DFT results

Task: estimate the PBEsol result for rocksalt magnesium selenide in Fm3̄m (at 6 GPa) (remark: without LO-TO splitting).
Answer: highest Γ-point phonon frequency 235 1/cm

Q: What does r²SCAN give for monoclinic VBiO₅ in C2/c (fixed VSbO₅ cell) (remark: without LO-TO splitting)?
A: The highest Γ-point phonon frequency is 917 1/cm.

Q: What does r²SCAN give for tetragonal Cu₂InGaTe₄ in I4̄2m (remark: without LO-TO splitting)?
A: The highest Γ-point phonon frequency is 214 1/cm.

Q: What does SOGGA give for tetragonal TiPt₂In in P4/mmm (remark: without LO-TO splitting)?
A: The highest Γ-point phonon frequency is 276 1/cm.

Q: What does PBEsol give for NbVAl2 in I4/mmm (remark: without LO-TO splitting)?
A: The highest Γ-point phonon frequency is 351 1/cm.

Q: What does SevenNet-0 (machine-learned potential) give for rhombohedral NaRb₂TlBr₆ in R3̄ (remark: without LO-TO splitting)?
A: The highest Γ-point phonon frequency is 143 1/cm.

Task: estimate the PBEsol result for rhombohedral In₂Al₅As₅Bi₂ in R3m (remark: without LO-TO splitting).
Answer: highest Γ-point phonon frequency 353 1/cm

Task: estimate the r²SCAN result for trigonal GaGeO₃ in P3̄1m ([112̄0] axis strained by -3.6%, remaining dimensions unchanged) (remark: without LO-TO splitting).
Answer: highest Γ-point phonon frequency 834 1/cm